[RPBE//rev-vdW-DF2] the reaction CCH2CHC* → CCHCHC* + H* on Ir(211) (remark: not checked against measurements): ΔE of reaction with adsorbates at infinite separation = -0.19 eV
[rev-vdW-DF2//r2SCAN+rVV10] a-Ta2O5 (4.7 OH/nm²), reaction AcOH → OAc* + H* (by O-H scission; AcOH = acetic acid), 1.27 nm² cell (remark: not checked against measurements; one patch of a glass that a learned potential made; the slab has a lower form): reaction energy to the adsorbed products, relative to the separated reactants = -1.16 eV
[optB88-vdW//rev-vdW-DF2] reaction AlCpI* → AlI* + (Cp)* on Al/Ni-terminated NiAl(110) (remark: this method puts whole depositions too far uphill): ΔE of reaction with adsorbates at infinite separation = 0.34 eV
[r2SCAN+rVV10] bare Cu(111), reaction SiPh(OMe)3 → C9H13O3Si* + H* (by C-H scission; SiPh(OMe)3 = trimethoxy(phenyl)silane), 1.48 nm² cell (remark: not checked against measurements): reaction energy to the adsorbed products, relative to the separated reactants = -0.81 eV
[r2SCAN+rVV10//rev-vdW-DF2] surface reaction H2O(ads) + F(ads) → HF(ads) + OH(ads) on Mo(110) (remark: not checked against measurements): ΔE of reaction with adsorbates at infinite separation = 0.30 eV
[rev-vdW-DF2] CH3F(ads) → CH3(ads) + F(ads) on Si-terminated RhSi(011) (MnP type, axes b < a < c) (remark: not checked against measurements): ΔE of reaction with adsorbates at infinite separation = -2.58 eV
[rev-vdW-DF2] reaction TiHCpCl2* + H* → TiCpCl2* + H2* on Al-terminated Al3Ti(110) (remark: this method puts whole depositions too far uphill): ΔE of reaction with adsorbates at infinite separation = 0.37 eV
[RPBE//rev-vdW-DF2] reaction Rh(cod)* + O* → Rh* + cyclo[CH(O)CH2CH2CHCHCH2CH2CH]* on Rh(111), cod: 1,5-cyclooctadiene (remark: this method puts whole depositions too far uphill): ΔE of reaction with adsorbates at infinite separation = 2.21 eV
[optB88-vdW//r2SCAN+rVV10] OH-covered wurtzite CoO(0001) (5.7 bridging OH/nm²) as a model for the native oxide on Co, reaction O-H* + HfCl4 → O-HfCl3* + HCl at a full inhibitor layer of butanethiol (bound by BuSH + OH* → C4H9S* + H2O; 5.7 per nm²), less one molecule per cell,, 1.40 nm² cell (remark: not checked against measurements; this method nearly closes the oxide's gap): overall reaction energy, separated reactants to separated products = -0.05 eV
[rev-vdW-DF2] CHNH2* → NH2* + CH* step on ruthenium/silicon-terminated CsCl-type RuSi(110) (remark: not checked against measurements): ΔE of reaction with adsorbates at infinite separation = 0.05 eV
[r2SCAN on r2SCAN+rVV10 geometries] Al2O3 with an amorphous structure, reaction Al-O + H2O → Al-OH + H-O of one molecule with one Al-O bond, lowest found in a search over such bonds (remark: the same calculation in r2SCAN+rVV10 missed its lab check on reaction energies; a learned potential made the glass; the search is unsure in glasses with a metal; the attacked bond doesn't fully break; includes a lasting rearrangement of the glass): product-state energy with the free molecule plus empty glass as the zero of energy (negative = more stable) = -0.78 eV
[RPBE//r2SCAN+rVV10] hydroxylated α-cristobalite SiO2(101) (4.9 OH/nm², single silanols), etch step (*O)2TiF2 + HCl(g) → (*O)TiClF2 + *OH (HCl breaking the Ti-O back bond; once the site has reacted with 1 HF; Ti in place of the reacting Si atom; the site also has a dative bond to *OH), 1.63 nm² cell (remark: not checked against measurements; other bonds change too): ΔE_rxn (separated reactants → product, best site found) = 0.13 eV
[r2SCAN+rVV10] otherwise H-passivated Si(001)-2×1 surface, reaction GaCl3(g) → GaCl2* + Cl* (dissociative adsorption; GaCl2 goes to the Ge atom and Cl to the Si atom) at neighbouring atoms of two dimers in one row (bare Si and bare Ge), 2.36 nm² cell (remark: not checked against measurements): reaction energy ΔE, separated reactants → product = -2.85 eV
[optB88-vdW//rev-vdW-DF2] reaction ring-C6* → chain-C6* on Al-terminated γ-TiAl(110), chain-C6: a chain of bare carbon atoms, ring-C6: a ring of bare carbon atoms (remark: not checked against measurements; the surface itself rearranges): ΔE of reaction with adsorbates at infinite separation = -1.85 eV
[RPBE//r2SCAN+rVV10] bare Ru(0001), reaction EtI → C2H4* + I* + H* (in which further bonds part too; EtI = iodoethane), 1.01 nm² cell (remark: not checked against measurements; other bonds change too): ΔE_rxn (separated reactants → adsorbed products, surface annealed) = -1.85 eV
[rev-vdW-DF2//r2SCAN+rVV10] clean GaSb(110), reaction Zn (adatom) + Ga (top layer) → Zn (top layer) + Ga (adatom) (an adatom's exchange into the top layer), 1.58 nm² cell (remark: not checked against measurements): energy change of the reaction = 0.11 eV
[rev-vdW-DF2] reaction Ta((CH3)3CN)(N(CH3)2)3(NH)* + H* → Ta((CH3)3CN)(N(CH3)2)2(NH)* + HN(CH3)2* on N-terminated ε-TaN(10-11) (remark: this method puts whole depositions too far uphill): ΔE of reaction with adsorbates at infinite separation = -0.55 eV
[r2SCAN+rVV10] otherwise H-covered Si(001)-2×1 with rebonded SB steps, reaction SiH2(g) → SiH2* (addition to dangling bonds; the Si atom bridges the two sites) at the two atoms of the upper terrace's last dimer (bare Si and bare Si), 4.73 nm² cell (remark: not checked against measurements; a structure isn't fully relaxed): reaction energy ΔE, separated reactants → product = -3.82 eV
[rev-vdW-DF2] elementary step Mo(NH2)F6* + H* → Mo(NH2)F5* + HF* on β-Mo2N(001) with mixed Mo/N termination (remark: this method puts whole depositions too far uphill): ΔE of reaction with adsorbates at infinite separation = 0.43 eV
[RPBE//r2SCAN+rVV10] bare Al(111), reaction RuO4 → RuO3* + O* (dissociative adsorption), 1.10 nm² cell (remark: not checked against measurements; other bonds change too): reaction energy ΔE, separated reactants → product = -8.04 eV
[RPBE//rev-vdW-DF2] cleavage of bromine from surface-bound MoBr2, with MoBr and Br both staying adsorbed, on Mo3Si(110) terminated by silicon (remark: this method puts whole depositions too far uphill): ΔE of reaction with adsorbates at infinite separation = 0.06 eV
[rev-vdW-DF2] surface reaction SiHI2_ads → SiI2_ads + H_ads on NiSi(010) terminated by both Ni and Si atoms (axis convention b < a < c) (remark: not checked against measurements; a bond is so stretched that an adsorbate may be little more than its pieces): ΔE of reaction with adsorbates at infinite separation = -0.76 eV
[optB88-vdW//rev-vdW-DF2] reaction CN* → C* + N* on Al-terminated θ-CuAl2(001) (remark: not checked against measurements; the surface itself rearranges): ΔE of reaction with adsorbates at infinite separation = -0.94 eV
[RPBE//rev-vdW-DF2] SiHCl* → SiH* + Cl* on the Si-terminated tetragonal WSi2(112) surface (remark: not checked against measurements): ΔE of reaction with adsorbates at infinite separation = -0.35 eV